formula  space group  case  observed  functional  result
TaC  P63/mmc  -  TaC (Fm-3m): formation enthalpy -142 kJ/mol, or -0.736 eV/atom (298 K)  r²SCAN  formation enthalpy -0.7 eV atom⁻¹
K4SnF3  I-43m  -  -  r²SCAN  compression modulus 25 GPa
tetragonal Sr2TiGeO6  P4/mmm  -  -  r²SCAN  formation enthalpy -3.0 eV atom⁻¹
BiTaO4  Pnna  -  -  HSE06 with spin-orbit coupling  E_g,dir − E_g (HSE06+SOC) 0.00 eV; decrease in the HSE06 bandgap on including SOC 0.28 eV
monoclinic Rb3SrIO6  C2/c  -  -  r²SCAN  volumetric mass density 4.47 g/cm3; ΔE vs. competing phases 25 meV atom⁻¹; E_coh 3.59 eV atom⁻¹
rhombohedral Na2Hf(BO3)2  R-3  -  -  r2SCAN+rVV10  compression modulus 92 GPa
Rh4GaGeAs2  Pm  (011) surface  -  RPBE  energy of adsorption of CO (GGA-RPBE) -0.97 eV
tetragonal CoTiN2  I-42d  -  -  r²SCAN  net spin moment 0.0 Bohr magnetons per atom